Within transition-state theory on rev-vdW-DF2//r2SCAN+rVV10, the reaction O-H* + O-Si(OH)3* → (O)2Si(OH)2* + H2O (condensation; following O-H* + SiCl4 → O-SiCl3* + HCl and then O-SiCl3* + H2O → O-SiCl2(OH)* + HCl and then O-SiCl2(OH)* + H2O → O-SiCl(OH)2* + HCl and then O-SiCl(OH)2* + H2O → O-Si(OH)3* + HCl; the grafted Si is bonded to one O of the surface) on amorphous SiO2 with 4.1 OH per nm² (1.45 nm² cell) (remark: not checked against measurements; one patch of a glass that a learned potential made) is found to have a log10 of the rate constant of crossing the barrier in s⁻¹ (100 °C) of -1.8, a log10 of the rate constant of crossing the barrier in s⁻¹ (200 °C) of 1.1, a log10 of the rate constant of crossing the barrier in s⁻¹ (300 °C) of 2.9 and a log10 of the rate constant of crossing the barrier in s⁻¹ (400 °C) of 4.2.
The reaction N-H* + BEt3 → N-BEt2* + C2H6 (first ligand exchange) on β-Si3N4(0001) with 6.0 NH2 and 6.0 NH per nm² (1.50 nm² cell) was studied in transition-state theory on HSE06-D3(BJ)//r2SCAN+rVV10 with a ωB97M-V cluster correction (remark: r2SCAN+rVV10 missed its lab check on barriers), where its log10 of the rate constant of crossing the barrier in s⁻¹ (from the adsorbed state, 100 °C) equals -8.3, its log10 of the rate constant of crossing the barrier in s⁻¹ (from the adsorbed state, 200 °C) equals -3.7, its log10 of the rate constant of crossing the barrier in s⁻¹ (from the adsorbed state, 300 °C) equals -0.7 and its log10 of the rate constant of crossing the barrier in s⁻¹ (from the adsorbed state, 400 °C) equals 1.4.
The etch step I(g) → I (on its neighbour Ge), with the surface's Ge-Ge (the named bond) parted, and Ge-H formed (the first reaction of I• near the Ge-Ge dimer bond of (*Ge)2(*GeH)GeI) on Ge(100)-(2×1), with one H on each dimer atom (1.28 nm² cell) was studied in transition-state theory on r2SCAN+rVV10 (remark: this method missed its lab check on barriers; a barrierless path may exist; another bond may react more easily; semilocal DFT tends to lower or remove radicals' barriers), where its log10 of the rate constant of crossing the barrier in s⁻¹ (from the adsorbed state, 25 °C) equals 10.7, its log10 of the rate constant of crossing the barrier in s⁻¹ (from the adsorbed state, 250 °C) equals 11.5 and its log10 of the rate constant of crossing the barrier in s⁻¹ (from the adsorbed state, 600 °C) equals 11.9.